Calculated properties

α-Al2O3 (space group R-3c), interstitial Ru, charge -1, spin 1/2, about C1 symmetry, nucleus: O with 3 Al at 1.80 to 1.97 Å, 2.77 Å from the atom with the most spin | PBEsol on HSE06 geometries (remark: this charge is never the stable one) | a_iso(¹⁷O) -85.2 MHz | anisotropic ¹⁷O hyperfine coupling constant b (A∥ = a + 2b) -8.02 MHz | oxygen-17 quadrupole coupling constant (QCC) 2.43 MHz | Voronoi atomic spin population ρ 0.072 electrons
silicon carbide (SiC) (space group P6_3mc), substitutional O on the C site at the Si core of the basal 90° Shockley partial dislocation, 4H polytype, Burgers vector 1/3⟨1-100⟩, line along ⟨11-20⟩, glide plane (0001), core structure: glide set, with the single-period reconstruction, one defect per 12.3 Å of line | r2SCAN (remark: not checked against measurements) | charge transition level ε(+2/+1) at the dislocation core, relative to the bulk VBM 0.82 eV | charge transition level ε(+1/0) at the dislocation core, relative to the bulk VBM 1.28 eV | ε(+2/+1) − E_VBM in the bulk 1.70 eV | ε(+1/0) − E_VBM in the bulk 1.97 eV
originally adsorbate-free (001) facet of anatase TiO2 after an uptake of 5.5 HF per nm², reaction HF(g) → HF(surface, split or whole), cell area 1.28 nm² | rev-vdW-DF2//r2SCAN+rVV10 (remark: not checked against measurements; a rebuilt layer, which a real surface needn't reach; the starting surface has a lower form) | integral reaction energy at this coverage, averaged from zero coverage -1.61 eV | mean energy change of the reaction on going from 3.1 nm⁻² to this coverage -1.07 eV
SiHCl3(ads) on TiSi2(111) (C54 phase, Si-terminated, precovered with C6H6 at 1.7 × 10¹⁴ cm⁻²), A = 1.82 nm² | rev-vdW-DF2 (remark: an adsorbed state may be short-lived) | Bader net charge Q_ads -0.07 e | change in work function due to adsorption 0.14 eV | highest harmonic wavenumber of the adsorbate 2222 cm^-1
surface reaction MoCl4* + SiH3* → MoCl3* + SiH3Cl* on an Mo/Si-terminated (110) slab of tetragonal MoSi2 | optB88-vdW//rev-vdW-DF2 (remark: this method puts whole depositions too far uphill) | energy of reaction with all species adsorbed separately 0.48 eV
gas-phase abstraction Ru(cymene)(tmm) + F → Ru(cyclo[C(C(CH3)2)CHCHC(CH3)CHCH])(tmm) + HF, cymene: p-cymene, tmm: trimethylenemethane | ωB97X-D3(BJ) | Hirshfeld atomic charge of ruthenium in product 1 0.34 e | length of the newly formed F–H bond in the second product 0.93 Å | Mayer's bond order for the new fluorine-hydrogen bond in the second-listed product 0.97 | charge on the fluorine centre in the second product by Hirshfeld partitioning -0.22 e
near-interface V_In in a pseudomorphic In0.5Ga0.5As/InP(001) heterostructure, 3.7 Å from the interface 1 plane, in InP, coordinated to 4 P | TASK (remark: one site in one model; a metastable level in HSE06; the defect moves or rebonds away from this site; the same calculation in HSE06 missed its lab check) | trap energy E_T − E_V for the +1/0 transition, with respect to the In0.5Ga0.5As valence band 0.56 eV
pre-reactive complex for gas-phase ligand exchange between YCl3 and SiH(CH3)3 to form YHCl2 and SiCl(CH3)3, 2S+1 = 1 | PW6B95-D3(BJ)//ωB97X-D3(BJ) (remark: not checked against measurements) | enthalpy relative to the separated reactants at 298 K -67.5 kJ/mol
wurtzite Zn0.67Mg0.33O with Sc on 8.33% of the cation sites and compensating vacancies on 4.17% of the cation sites, stress-free, one quasi-random Zn26Mg16Sc4O48 cell | LDA (remark: not checked against measurements; functionals disagree widely) | squared thickness-mode coupling factor k_t² 30.2 %
OsAl (space group Pm-3m) | PBEsol on rescaled r2SCAN geometries (remark: not checked against measurements) | area-normalised bulk conductance in the ballistic limit ([100] direction, 300 K) 1.27 ×10¹⁵ S/m²
gas-phase dissociative electron attachment e⁻ + Y(iPr-fmd)3 → Y(iPr-fmd)2⁻ + iPr-fmd, iPr-fmd: N,N'-diisopropylformamidinato | PBE0-D3(BJ)//ωB97X-D3(BJ) (remark: not checked against measurements; a ground state's spin is unsure) | thermochemical threshold at 0 K 5.33 eV
β-Si3N4(10-10) with 4.5 NH2 and 4.5 NH per nm², etch step (*N)Si(OH)3 + H2O(g) → *NH + Si(OH)4(g) (H2O breaking the last Si-N back bond; once the site has reacted with 2 H2O; the site also has a dative bond to *NH2), 1.32 nm² cell | HSE06-D3(BJ)//r2SCAN+rVV10 with a ωB97M-V cluster correction (remark: r2SCAN+rVV10 missed its lab check on barriers; a barrierless path may exist; a higher saddle may lie on the way; a lower path may exist) | activation barrier relative to the adsorbed reactants 1.25 eV | transition state energy E_TS referenced to the free reactants 0.57 eV | ΔE‡_rev (adsorbed products → TS) 2.11 eV | overall energy barrier (largest increase from any state to a subsequent one, including desorption) 1.42 eV